## Os/BP(110) Schottky junction
r2SCAN with HSE06 band edges results
remark: this method failed a lab check: a barrier's change between two contacts on one III–V crystal; this method failed a lab check: a barrier's change between two nitrides or other such compounds on Si or Ge
electron barrier: 1.18 eV
hole barrier: 0.770 eV

## Pd on BAs(110)
r2SCAN with HSE06 band edges results
remark: this method failed a lab check: a barrier's change between two contacts on one III–V crystal; this method failed a lab check: a barrier's change between two nitrides or other such compounds on Si or Ge
electron barrier: 1.38 eV
hole barrier: 0.380 eV

## Cd(0001)–LiCl(110) interface
r2SCAN+rVV10 with HSE06 band edges results
electron barrier: 3.71 eV

## Er/GaP(110) Schottky junction
r2SCAN with HSE06 band edges results
remark: this method failed a lab check: a barrier's change between two contacts on one III–V crystal; this method failed a lab check: a barrier's change between two nitrides or other such compounds on Si or Ge; 4f levels left out
electron barrier: 1.00 eV
hole barrier: 1.23 eV